DFT results

In experiments on LuAgTe2 (trigonal, CuScS2 type, P3m1), the density is 8.06 g/cm³ (X-ray). LuAgTe$_{2}$ (R3m) was studied in r²SCAN+rVV10, where its density equals 7.28 g/cm³, its energy above competing phases equals 22 meV/atom and its cohesive energy equals 4.15 eV/atom.
Within r²SCAN+rVV10, NaIn$_{2}$Cl$_{3}$ (Cmmm) is found to have a density of 3.74 g/cm³, an energy above competing phases of 39 meV/atom and a cohesive energy of 3.08 eV/atom.
Within r²SCAN+rVV10, CaAl$_{2}$O(BO$_{3}$)$_{2}$ (R32) is found to have a density of 2.42 g/cm³, an energy above competing phases of 59 meV/atom and a cohesive energy of 6.60 eV/atom.
Pd2HfIn (Fm-3m) was studied in r2SCAN, where its density equals 11.99 g/cm³, its cohesive energy equals 4.97 eV/atom and its states at Fermi level equals 0.546 per eV per atom.
Within r2SCAN, LaFeH7 (R3m) is found to have a density of 4.83 g/cm³ and a cohesive energy of 3.11 eV/atom.
PbTiO4 (P21212) was studied in r2SCAN, where its density equals 7.42 g/cm³, its energy above competing phases equals 60 meV/atom and its cohesive energy equals 5.23 eV/atom.
1T-Nb$_{2}$CS$_{2}$ was studied in r²SCAN+rVV10, where its density equals 5.41 g/cm³, its cohesive energy equals 6.53 eV/atom and its states at Fermi level equals 0.29 per eV per atom.
MnHfN$_{2}$ (P2/c) was studied in r2SCAN, where its density equals 9.46 g/cm³ and its cohesive energy equals 6.08 eV/atom.
AuCa₂N (Cmcm) was studied in PBE, where its density equals 6.01 g/cm³, its energy above competing phases equals -41 meV/atom, its cohesive energy equals 3.83 eV/atom and its states at Fermi level equals 0.09 per eV per atom.
Within r2SCAN, La$_{2}$LuMg (Fm$\bar{3}$m) is found to have a density of 6.16 g/cm³, a cohesive energy of 3.48 eV/atom and a states at Fermi level of 0.861 per eV per atom.
Within r2SCAN, ScNi3 (P63/mmc) is found to have a density of 7.12 g/cm³, an energy above competing phases of -5 meV/atom, a cohesive energy of 4.89 eV/atom and a states at Fermi level of 0.92 per eV per atom.
La$_{2}$ThBi$_{3}$ (Immm) was studied in r²SCAN+rVV10, where its density equals 8.92 g/cm³, its cohesive energy equals 4.90 eV/atom and its states at Fermi level equals 0.39 per eV per atom.
Within r²SCAN+rVV10, MnBrCl (Pmm2) is found to have a density of 3.40 g/cm³, an energy above competing phases of 79 meV/atom and a cohesive energy of 3.45 eV/atom.
Within r2SCAN, SrGa$_{4}$ (I4/mmm) is found to have a density of 5.82 g/cm³, an energy above competing phases of -52 meV/atom, a cohesive energy of 3.11 eV/atom and a states at Fermi level of 0.18 per eV per atom.
SmPtCu$_{4}$ (F$\bar{4}$3m) was studied in r2SCAN, where its density equals 11.38 g/cm³, its energy above competing phases equals 52 meV/atom and its states at Fermi level equals 0.61 per eV per atom.
CaAu$_{5}$ (F$\bar{4}$3m) was studied in r²SCAN+rVV10, where its density equals 14.64 g/cm³, its energy above competing phases equals 3 meV/atom, its cohesive energy equals 3.97 eV/atom and its states at Fermi level equals 0.24 per eV per atom.